DFT results

We ran HSE06 hybrid DFT on the Mn-Fe-Pt-Ni compound MnFePt2Ni2 (P1) and found that its average DOS within approximately ±0.4 eV of the Fermi level is 0.304 states/eV per atom and its maximum atom-resolved spin moment is 4.357 Bohr magnetons.
When Rb2TeSeS4 (P1) is calculated with HSE06 hybrid DFT, the atomic volume is 32.6 Å³ per atom.
We ran GGA-PBEsol on a (1 1 0) slab of ScBiSe (scandium bismuth selenide) (P4/nmm) (10.8-Å-thick slab) and found that its theoretical band gap is 0.00 eV.
When In at the Hg position (InHg) (site 1 of 3) in Hg6CdSeTe6 (Imm2) (1/12 substitution) is calculated with HSE06 hybrid DFT, the theoretical electronic gap between occupied and empty levels is 0.000 eV.
We ran GGA-PBEsol on the Y2OS2 (0 0 1) surface (P21/c) (6.7-Å-thick slab) and found that its electron affinity (EA) is 3.57 eV.
When Zr2Sc16As6P9S3 (P1) (close pair) is calculated with r²SCAN+SOC (remark: doubtful: it includes the strain energy of another functional's geometry), the pair interaction energy (negative = attractive) is -0.232 eV.
We ran r2SCAN meta-GGA on RhNi4Cu4 (I4/mmm) and found that its average DOS within approximately ±0.2 eV of the Fermi level is 1.041 states/eV per atom, its spin polarization near the Fermi level is -58.17 % and its maximum atom-resolved spin moment is 0.636 Bohr magnetons.
We ran SevenNet-0 (machine-learned potential) on the neutral Al self-interstitial (Al_i) in Sr-Zn-In-Al compound Sr2Zn4InAl3 (P-4m2) (30-atom host supercell, chemical potentials taken from the elemental phases) and found that its formation energy E_f is 0.97 eV.
When the neutral S vacancy (VS) in a sheet of Hf3S2SeTe3 (supercell size: 36 atoms) is calculated with GGA-PBEsol (remark: doubtful), the vacuum work function is 4.47 eV.
We ran WC on the neutral In vacancy (VIn) (site 4 of 5) in ScIn5N6 (scandium indium nitride) (P3m1) (supercell size: 36 atoms) and found that its total spin moment ms of the cell is 3 Bohr magnetons and its maximum atom-resolved spin moment is 0.779 Bohr magnetons.
We ran GGA-PBEsol on a neutral Al vacancy in Al2O3 (Cm) (30-atom cell, O-rich) and found that its formation energy E_f is 5.59 eV.
We ran HSEsol on Ti3MoCu2 (P4/mmm) and found that its average DOS within approximately ±0.4 eV of the Fermi level is 0.790 states/eV per atom.
When the Ba-Pd-Ga compound BaPd3Ga4 (P4/mmm) is calculated with r2SCAN meta-GGA, the average DOS within approximately ±0.4 eV of the Fermi level is 0.417 states/eV per atom.
When the neutral Ag vacancy (VAg) (next to 5 Ag and 7 Cu) in Ag-Cu compound Ag3Cu4 (P1) (supercell size: 35 atoms) is calculated with r2SCAN meta-GGA, the average DOS within approximately ±0.4 eV of the Fermi level is 0.285 states/eV per atom.
When Hf2C (hafnium carbide) (R-3m) is calculated with DFT-LDA (remark: doubtful: it includes the strain energy of another functional's geometry), the formation energy is -0.71 eV atom⁻¹.
When Ti2Hf4SiGe3 (Amm2) is calculated with HISS, the theoretical band gap is 0.00 eV.